Calculations on a sheet of MnFeP2Se6 (on the lattice of MnFeP2S6) with DFT (r2SCAN) yield an electron affinity (EA) of 3.88 eV.
Calculations on a 2D sheet of MoO8V2 (+1% uniaxial strain along a shortest lattice vector) with DFT-PBE (remark: doubtful) yield an electron affinity (EA) of 7.16 eV.